Calculated properties

Calculations on bis(ethylcyclopentadienyl)ruthenium adsorbed on a full inhibitor layer of 1,3-diisopropylimidazol-2-ylidene (bound by IiPr → C9H15N2* + ½ H2; 1.7 per nm²) on bare TiN(100) (1.78 nm² cell) with transition-state theory on optB88-vdW//r2SCAN+rVV10 (remark: not checked against measurements; with estimated vibrations) yield a Arrhenius activation energy of molecular desorption (250 °C) of 1.04 eV, a log10 of the rate constant of molecular desorption in s⁻¹ (150 °C) of 5.8, a log10 of the rate constant of molecular desorption in s⁻¹ (250 °C) of 8.2 and a log10 of the rate constant of molecular desorption in s⁻¹ (350 °C) of 9.8.

With transition-state theory on ωB97M-V//r2SCAN+rVV10, we obtain for tris(cyclopentadienyl)lanthanum adsorbed on a full inhibitor layer of (dimethylamino)trimethylsilane (bound by SiMe3(NMe2) + H* → SiC3H9* + C2H7N; 2.8 per nm²) on amorphous SiO2 with 4.1 OH per nm² (1.45 nm² cell) (remark: not checked against measurements; one patch of a glass that a learned potential made; the slab has a lower form; with estimated vibrations) a Arrhenius activation energy of molecular desorption (250 °C) of 0.88 eV, a log10 of the rate constant of molecular desorption in s⁻¹ (150 °C) of 7.0, a log10 of the rate constant of molecular desorption in s⁻¹ (250 °C) of 9.1 and a log10 of the rate constant of molecular desorption in s⁻¹ (350 °C) of 10.4.

With transition-state theory on r2SCAN+rVV10, we obtain for (cyclopentadienyl)tris(dimethylamido)hafnium adsorbed on a full inhibitor layer of octylphosphonic acid (bound by OctPO3H2 + OH* → PC8H17O3* + H* + H2O; 5.0 per nm²), less one molecule per cell, on amorphous HfO2 with 6.7 OH per nm² (1.19 nm² cell) (remark: not checked against measurements; one patch of a glass that a learned potential made; the reference layer relaxed to a lower form; with estimated vibrations) a Arrhenius activation energy of molecular desorption (250 °C) of 0.66 eV, a log10 of the prefactor of molecular desorption in s⁻¹ (250 °C) of 19.1, a log10 of the rate constant of molecular desorption in s⁻¹ (150 °C) of 11.2 and a log10 of the rate constant of molecular desorption in s⁻¹ (250 °C) of 12.8.

Calculations on MoCl5 adsorbed on a full inhibitor layer of butanethiol (bound by BuSH → C4H9S* + ½ H2; 5.0 per nm²), less one molecule per cell, on Mo(110) + (2×1)-O(3-fold hollow) at θ = 1/2 (1.82 nm² cell) with transition-state theory on r2SCAN+rVV10 (remark: not checked against measurements; each molecule is taken to wait as the bound ion; the adsorbed precursor is ionized, so this holds only at about one per cell; the reference layer relaxed to a lower form; with estimated vibrations) yield a Arrhenius activation energy of molecular desorption (400 °C) of 1.53 eV, a log10 of the prefactor of molecular desorption in s⁻¹ (400 °C) of 16.8, a log10 of the rate constant of molecular desorption in s⁻¹ (250 °C) of 2.1, a log10 of the rate constant of molecular desorption in s⁻¹ (400 °C) of 5.4 and a log10 of the rate constant of molecular desorption in s⁻¹ (550 °C) of 7.4.

With transition-state theory on optB88-vdW//r2SCAN+rVV10, we obtain for H2O adsorbed on a full inhibitor layer of aniline (bound by aniline → C6H6N* + ½ H2; 2.7 per nm²) on W(110) (clean surface) (1.48 nm² cell) (remark: r2SCAN+rVV10 missed its lab check on layers' densities and losses) a Arrhenius activation energy of molecular desorption (250 °C) of 0.27 eV, a log10 of the rate constant of molecular desorption in s⁻¹ (150 °C) of 12.0, a log10 of the rate constant of molecular desorption in s⁻¹ (250 °C) of 12.7 and a log10 of the rate constant of molecular desorption in s⁻¹ (350 °C) of 13.1.

With transition-state theory on r2SCAN+rVV10, we obtain for trihydrido(trimethylamine)aluminium adsorbed on a full inhibitor layer of butanethiol (bound by BuSH → C4H9S* + ½ H2; 5.7 per nm²), less one molecule per cell, on Ru(0001) (clean surface) (1.57 nm² cell) (remark: not checked against measurements; with estimated vibrations) a Arrhenius activation energy of molecular desorption (250 °C) of 0.36 eV, a log10 of the prefactor of molecular desorption in s⁻¹ (250 °C) of 16.4, a log10 of the rate constant of molecular desorption in s⁻¹ (150 °C) of 12.1 and a log10 of the rate constant of molecular desorption in s⁻¹ (250 °C) of 12.9.

Calculations on bis(cyclopentadienyl)dimethylhafnium adsorbed on a full inhibitor layer of 3-hexyne (bound by hexyne → C6H9* + ½ H2; 2.7 per nm²), less one molecule per cell, on bare Cu(111) (1.48 nm² cell) with transition-state theory on rev-vdW-DF2//r2SCAN+rVV10 (remark: not checked against measurements; with estimated vibrations) yield a Arrhenius activation energy of molecular desorption (250 °C) of 0.75 eV, a log10 of the rate constant of molecular desorption in s⁻¹ (150 °C) of 8.9, a log10 of the rate constant of molecular desorption in s⁻¹ (250 °C) of 10.6 and a log10 of the rate constant of molecular desorption in s⁻¹ (350 °C) of 11.7.